DFT results

G0W0 from HSE06 gives Mg2MnF6 (P-31m, No. 162) (start: HSE06) a band gap by G0W0 from HSE06 of 9.30 eV, a least direct gap within one spin by G0W0 from HSE06 of 9.30 eV, a splitting of the conduction edge between the spins by G0W0 from HSE06 of 0.00 eV and a splitting of the valence edge between the spins by G0W0 from HSE06 of 0.00 eV.
G0W0 from HSE06 predicts that CrVSe2Cl2 (Pmm2, No. 25) (start: HSE06) has a band gap by G0W0 from HSE06 of 1.21 eV, a least direct gap within one spin by G0W0 from HSE06 of 1.45 eV, a splitting of the conduction edge between the spins by G0W0 from HSE06 of 0.94 eV and a splitting of the valence edge between the spins by G0W0 from HSE06 of 0.24 eV.